First-principles data

We ran r2SCAN on YZrRhCu (space group F-43m, no. 216) and found that its average volume of yttrium atoms by Bader partitioning is 14.4 Å^3, its average volume of zirconium atoms by Bader partitioning is 15.7 Å^3, its average volume of rhodium atoms by Bader partitioning is 26.1 Å^3 and its average volume of copper atoms by Bader partitioning is 19.3 Å^3.
We ran r2SCAN+U on Ba2NiPtO6 (space group P-3m1, no. 164) and found that its average volume of barium atoms by Bader partitioning is 23.5 Å^3, its average volume of nickel atoms by Bader partitioning is 6.6 Å^3, its average volume of platinum atoms by Bader partitioning is 12.9 Å^3 and its average volume of oxygen atoms by Bader partitioning is 12.8 Å^3.
We ran r2SCAN on Hf5Sb (space group C2/m, no. 12) and found that its average volume of hafnium atoms by Bader partitioning is 20.5 Å^3 and its average volume of antimony atoms by Bader partitioning is 29.3 Å^3.
When CaPd2Bi2 (space group P21/m, no. 11) is calculated with r2SCAN, the average volume of calcium atoms by Bader partitioning is 15.5 Å^3, the average volume of palladium atoms by Bader partitioning is 23.8 Å^3 and the average volume of bismuth atoms by Bader partitioning is 30.5 Å^3.
When Y4Ru3Ga (space group P4/mmm, no. 123) is calculated with r2SCAN, the average volume of yttrium atoms by Bader partitioning is 14.9 Å^3, the average volume of ruthenium atoms by Bader partitioning is 26.3 Å^3 and the average volume of gallium atoms by Bader partitioning is 24.0 Å^3.
We ran r2SCAN on CsKNa2Li12Si4O16 (space group I4/m, no. 87) and found that its average volume of cesium atoms by Bader partitioning is 29.4 Å^3, its average volume of potassium atoms by Bader partitioning is 16.4 Å^3, its average volume of sodium atoms by Bader partitioning is 8.0 Å^3, its average volume of lithium atoms by Bader partitioning is 3.0 Å^3, its average volume of silicon atoms by Bader partitioning is 2.8 Å^3 and its average volume of oxygen atoms by Bader partitioning is 17.2 Å^3.
When Y2NiPd3Ge4 (space group P-4m2, no. 115) is calculated with r2SCAN, the average volume of yttrium atoms by Bader partitioning is 15.8 Å^3, the average volume of nickel atoms by Bader partitioning is 14.7 Å^3, the average volume of palladium atoms by Bader partitioning is 20.4 Å^3 and the average volume of germanium atoms by Bader partitioning is 17.6 Å^3.
When BiGaWO6 (space group P-31c, no. 163) is calculated with r2SCAN, the average volume of bismuth atoms by Bader partitioning is 17.7 Å^3, the average volume of gallium atoms by Bader partitioning is 6.9 Å^3, the average volume of tungsten atoms by Bader partitioning is 8.6 Å^3 and the average volume of oxygen atoms by Bader partitioning is 13.5 Å^3.
When Th2OsAg (space group P21/m, no. 11) is calculated with r2SCAN, the average volume of thorium atoms by Bader partitioning is 24.1 Å^3, the average volume of osmium atoms by Bader partitioning is 28.0 Å^3 and the average volume of silver atoms by Bader partitioning is 25.3 Å^3.
We ran r2SCAN+rVV10 on C7H15NO10Zn (space group P-1) and found that its average volume of nitrogen atoms by Bader partitioning is 13.1 Å^3, its average volume of hydrogen atoms by Bader partitioning is 2.5 Å^3, its average volume of zinc atoms by Bader partitioning is 8.9 Å^3, its average volume of carbon atoms by Bader partitioning is 8.2 Å^3 and its average volume of oxygen atoms by Bader partitioning is 16.6 Å^3.
We ran r2SCAN+rVV10 on CuP4S3Br (space group Cmce) and found that its average volume of copper atoms by Bader partitioning is 14.2 Å^3, its average volume of phosphorus atoms by Bader partitioning is 19.3 Å^3, its average volume of sulfur atoms by Bader partitioning is 28.0 Å^3 and its average volume of bromine atoms by Bader partitioning is 33.5 Å^3.
We ran r2SCAN on Y4PdGe8 (space group Pmm2, no. 25) and found that its average volume of yttrium atoms by Bader partitioning is 15.7 Å^3, its average volume of palladium atoms by Bader partitioning is 20.2 Å^3 and its average volume of germanium atoms by Bader partitioning is 23.4 Å^3.